Calculated properties

DFT-r2SCAN predicts that K2RaPb4 (C2/c) has a ⟨V_Bader⟩(K) of 25.3 Å3, a ⟨V_Bader⟩(Ra) of 36.6 Å3 and a ⟨V_Bader⟩(Pb) of 47.1 Å3.

DFT-r2SCAN gives CsPrP4O12 (P21) an E_f of -2.65 eV atom⁻¹.

DFT-r2SCAN predicts that La2CoAl4Ge2 (I4/mmm) has a second-order elastic constant C11 of 173 GPa, a second-order elastic constant C12 of 43.3 GPa, a second-order elastic constant C13 of 39.3 GPa, a second-order elastic constant C33 of 160 GPa, a second-order elastic constant C44 of 49.9 GPa and a second-order elastic constant C66 of 70.0 GPa.

r²SCAN+rVV10 gives C12H8N2O4S (C2/c) a density of states effective mass for electrons of 5.9 m₀, an electron effective density of states (Nc) at 300 K of 3.6e+20 cm⁻³, an energy separation to the next conduction band of 0.00 eV, a hole mass of 2.5 m₀, an effective hole mass for density of states calculations of 2.5 m₀ and a N_v at 300 K of 1e+20 cm⁻³.

DFT-r2SCAN predicts that Ti4NbCo3 (Pmmm) has an absorption cross section per unit volume of a small sphere in water from 400 to 700 nm of 10 μm²/μm³ and an absorption cross section per unit volume of a small sphere in water from 700 to 1350 nm of 4.1 μm²/μm³.

DFT-r2SCAN predicts that YCuSn2 (P4/nmm) has a minimum copper–tin bond distance d_min of 2.64 Å, a shortest Sn–Sn bond length of 3.08 Å and a minimum yttrium–copper bond distance d_min of 3.12 Å.

DFT-r2SCAN gives La2InAl3 (Fmmm) a number of electrons in occupied 5p states per In atom of 2.3, an occupied In 5p band center relative to the Fermi level of -1.95 eV, a number of electrons in occupied 3p states per Al atom of 2.2 and an occupied Al 3p band center relative to the Fermi level of -1.97 eV.

DFT-r2SCAN gives Sr2Zn4SnGe3 (P-4m2) a cell volume per atom of 21.2 Å³ per atom.

DFT-r2SCAN gives LaYCu10 (Pmmm) an electric field gradient V_zz at La of 10.9 ×10²¹ V/m², an EFG asymmetry parameter η at the La site of 0.13, a magnitude of e²qQ/h at the La site of 54.5 MHz, a highest zero-field quadrupole resonance frequency of the La nuclei of 11.7 MHz, an electric field gradient V_zz at Y of 5.91 ×10²¹ V/m² and an EFG asymmetry parameter η at the Y site of 0.18.

DFT-r2SCAN predicts that Ag6Ga (R-3m) has a number of electrons in occupied 4d states per Ag atom of 9.8, an occupied Ag 4d band center relative to the Fermi level of -4.89 eV, a number of electrons in occupied 4s states per Ga atom of 1.5, an occupied Ga 4s band center relative to the Fermi level of -6.38 eV, a number of electrons in occupied 4p states per Ga atom of 2.7 and an occupied Ga 4p band center relative to the Fermi level of -3.13 eV.

DFT-r2SCAN predicts that La2Ru (Pnma) has a minimum lanthanum–ruthenium bond distance d_min of 2.45 Å.

r²SCAN+rVV10 predicts that PbZrBr6 (C2/m) has a ⟨V_Bader⟩(Pb) of 25.1 Å3, a ⟨V_Bader⟩(Zr) of 12.8 Å3 and a ⟨V_Bader⟩(Br) of 37.8 Å3.

DFT-r2SCAN predicts that Mg2ScUN4 (P2/m) has an electric field gradient V_zz at Sc of -2.16 ×10²¹ V/m², an EFG asymmetry parameter η at the Sc site of 0.69, a magnitude of e²qQ/h at the Sc site of 11.5 MHz and a highest zero-field quadrupole resonance frequency of the Sc nuclei of 2.34 MHz.

DFT-r2SCAN predicts that Y4CuGa12 (Im-3m) has a plasma frequency of 4.28 eV, a r.m.s. Fermi speed of 5.63 ×10⁵ m/s and a product of electrical resistivity ρ and carrier mean free path λ of 16.9 ×10⁻¹⁶ Ω m².

r²SCAN+rVV10 predicts that Pb2PoI2 (R-3m) has an electric field gradient V_zz at Pb of 0.74 ×10²¹ V/m², an EFG asymmetry parameter η at the Pb site of 0.00, an electric field gradient V_zz at Po of 4.96 ×10²¹ V/m², an EFG asymmetry parameter η at the Po site of 0.00, an electric field gradient V_zz at I of -0.97 ×10²¹ V/m² and an EFG asymmetry parameter η at the I site of 0.00.

r²SCAN+U gives Ag3Co2Cl8 (C2/m) an Ag 4d partial density of states at the Fermi level per eV per Ag atom of 0.90, a Co 3d partial density of states at the Fermi level per eV per Co atom of 0.16 and a Cl 3p partial density of states at the Fermi level per eV per Cl atom of 0.48.